Computed values

We ran r2SCAN on wurtzite-structure BeO with 8.33% of its cation sites occupied by Mg (zero external stress, random alloy modelled by one Be₄₄Mg₄O₄₈ SQS) (remark: not checked against measurements) and found that its lattice constant a is 2.745 angstrom and its c is 4.419 angstrom.
We ran r2SCAN on C at the asymmetric 61.9° grain boundary (1 -5 5)/(-7 -1 1) (Σ17) in bcc Mo (lowest-lying configuration found, 2.82 solute atoms nm⁻²) and found that its min. C-Mo interatomic distance, d_min is 2.11 angstrom, its ⟨q_Bader⟩ of solute C is -1.54 e and its average volume of the Voronoi polyhedra around the C solute atoms is 10.6 Å³.
When GeH₄ + HCOOH → GeH₃OCHO + H₂ (gas-phase protonolysis) is calculated with ωB97X-D3(BJ), the length of the first reactant's germanium–hydrogen bond undergoing reaction is 1.53 angstrom, the MBO of the reacting Ge–H bond in reactant 1 is 0.96, the Hirshfeld partial charge on the Ge atom of the first reactant is 0.24 e, the separation between the H and O atoms of the second reactant's reacting bond is 0.97 angstrom and the Mayer's bond order for the reacting hydrogen-oxygen bond in the second-listed reactant is 0.95.
We ran RPBE on rescaled r²SCAN geometries on an isolated 1.14 nm thick (110) slab of NiSi₂ [Fm3̄m, No. 225] (6-layer slab) (remark: not checked against measurements) and found that its E − E_bulk per atom at 0 K is 0.137 eV atom⁻¹ and its excess energy normalized by the nominal surface area at 0 K is 0.93 J/m².
When ScCu₄In [F4̄3m, No. 216] (DFT-r2SCAN optimised crystal structure) is calculated with r2SCAN, the ρ₀λ figure of merit in the constant-mean-free-path approximation is 116 ×10⁻¹⁶ Ω m².
When Mo at the coincidence interface of Ru(0001) with bcc Ta(110) (one solute atom per 0.76 nm², matched at 6:5 surface cells, rotated by 19.5°, Ta strained by 0.2% and -1.8%) is calculated with r2SCAN (remark: not checked against measurements; an idealized interface, with no sites tried inside the Ta), the solute binding energy at the most stable site relative to a substitutional site in bulk Ru, negative if bound is -0.10 eV.
When a pseudomorphic Ta film on Ir(111) is calculated with r²SCAN+rVV10 in VASP (remark: this method missed its lab check on wetting), the binding energy per atom of the first monolayer relative to free atoms (positive = bound) is 8.31 eV and the subsurface burial energy of the first monolayer, per atom (negative if burial is favored) is -1.04 eV.
We ran LAK + Landauer transport on the Σ43 (335)[1-10] symmetric tilt grain boundary in CsCl-type RuAl (remark: the same calculation in r2SCAN missed its lab check on pure metals' clean boundaries) and found that its area-normalized resistance is 0.858 fΩ m², its mean electron reflection probability is 54.2 % and its area-normalised Landauer conductance, G/A is 0.6315 ×10¹⁵ S/m².